We ran DFT-r2SCAN on a (1 1 0)-oriented surface of SrCaAl4O8 (P21) and found that its surface energy per unit area is 1.45 J/m2.